Simulation summary

formula, symmetry, system, theory, remark, result
tetragonal Sr2Ir4InGe3, P-4m2, "neutral iridium vacancy (V_{Ir}) (site 2 of 3), periodic cell with 30 atoms", r²SCAN+SOC, -, electronic DOS in a window of about ±0.4 eV centered on the Fermi energy 0.451 states/eV per atom
(11-20)-oriented hexagonal Zr4InGeN2 surface, P-6m2, 6.5-Å-thick slab, PBEsol, -, E_vac − EF 3.42 eV
(11-20)-oriented rhombohedral AcGaF6 surface, R-3m, 3.6-Å-thick slab, PBEsol, -, E_vac − E_CBM 2.91 eV
(11-20)-oriented rhombohedral Sc4RhInGa2 surface, R-3m, 7.1-Å-thick slab, PBEsol, -, electronic DOS in a window of about ±0.2 eV centered on the Fermi energy 0.880 states/eV per atom
CaGa4, I4/mmm, "(100) surface, 8.6 Å film", r2SCAN, -, γ_surf 0.74 J/m2
IrPt, P4/nmm, "(100) surface, 5.5 Å film", r2SCAN, -, γ_surf 2.23 J/m2
Y3Ge2, P4/mbm, "(100) surface, 11.3 Å film", HSE06, -, electronic DOS in a window of about ±0.2 eV centered on the Fermi energy 0.709 states/eV per atom
Mg6Ir2Rh, -, "(0001)-oriented slab, slab thickness of about 8 Å, surface indexed in the ordered cell", PBEsol+DMFT, -, largest local d moment surviving at long times in the paramagnet 0.029 μ_B; highest instantaneous on-site magnetic moment of the d electrons 0.893 μ_B; quasiparticle mass enhancement 1.015
(001)-oriented orthorhombic Sr2Au surface, Pnnm, 9.0-Å-thick slab, HSE06, -, theoretical Eg 0.00 eV
(110)-oriented tetragonal NbPd surface, P4/mmm, 7.9-Å-thick slab, BLYP, doubtful: it includes the strain energy of another functional's geometry, γ_surf 1.54 J/m2
Si2CGe, Pmc21, "neutral Si vacancy (site 4 of 4), 32-atom cell", r2SCAN, -, electronic DOS in a window of about ±0.4 eV centered on the Fermi energy 0.191 states/eV per atom
orthorhombic Ba2VN3, Cmcm, "neutral barium vacancy (Vac_{Ba}), periodic cell with 36 atoms", HSE06, -, theoretical widest DOS gap near the Fermi level EF 0.999 eV; theoretical energy gap between occupied and unoccupied states 0.469 eV; total spin moment ms of the cell 2 μ_B; largest atomic spin magnetic moment 0.400 μ_B